DFT results

When an As atom occupying a Mn lattice site in full-Heusler Co2MnGa (25% As) is calculated with DFT-PBEsol, the lattice constant a is 5.664 Å, the mean distance from the doped site to its 8 nearest neighbours is 2.419 Å and the change in volume per atom is 1.667 %.